Task: estimate the DD-PBE0 on HSE06 geometries result for Mn on Si's site in β-Si3N4 (P63/m) (charge -2, spin 5/2, about Cs symmetry, nucleus: N with 2 Si at 1.64 Å and 1 Mn at 1.99 Å, 1.99 Å from the atom with the most spin).
Answer: ¹⁴N Fermi contact hyperfine constant 1.13 MHz, ¹⁴N anisotropic hyperfine constant b (A∥ = a + 2b) 0.45 MHz, C$_Q$(¹⁴N) 1.45 MHz and Voronoi atomic spin population ρ 0.074 electrons

Task: estimate the hybrid DFT (HSE06) result for a vacancy of N in wurtzite GaN (P63mc) (charge +2, spin 1/2, about C3v symmetry, nucleus: N with 4 Ga at 1.89 to 1.98 Å, 1.89 Å from the atom with the most spin, mean of 6 alike) (remark: this charge is never the stable one).
Answer: ¹⁴N Fermi contact hyperfine constant 3.70 MHz, ¹⁴N anisotropic hyperfine constant b (A∥ = a + 2b) 1.29 MHz, C$_Q$(¹⁴N) 0.61 MHz, asymmetry parameter η 0.58, Voronoi atomic spin population ρ 0.025 electrons and N$_s$↑ − N$_s$↓ in the atom's PAW sphere 0.002 electrons

Q: What does r2SCAN on HSE06 geometries give for a nearest-neighbor V$_{\mathrm{O}}$–V$_{\mathrm{Si}}$ pair in orthorhombic Si$_2$N$_2$O (disilicon dinitride oxide) (Cmc2$_1$) (charge -1, spin 1/2, about C1 symmetry, nucleus: N with 2 Si at 1.63 Å, 3.05 Å from the atom with the most spin) (remark: in a test radical the isotropic part was over 25% off the all-electron value)?
A: The ¹⁴N Fermi contact hyperfine constant is 13.3 MHz and the ¹⁴N anisotropic hyperfine constant b (A∥ = a + 2b) is 2.58 MHz.

Task: estimate the PBEsol on HSE06 geometries result for a nearest-neighbor C$_{\mathrm{O}}$–N$_{\mathrm{O}}$ pair in corundum (aluminum(III) oxide) (charge 0, spin 1/2, about C1 symmetry, nucleus: N with 1 C at 1.54 Å and 3 Al at 1.84 to 1.95 Å, part of the defect, 1.54 Å from the atom with the most spin).
Answer: ¹⁴N Fermi contact hyperfine constant -0.35 MHz, ¹⁴N anisotropic hyperfine constant b (A∥ = a + 2b) 5.22 MHz, C$_Q$(¹⁴N) 3.87 MHz and Voronoi atomic spin population ρ 0.092 electrons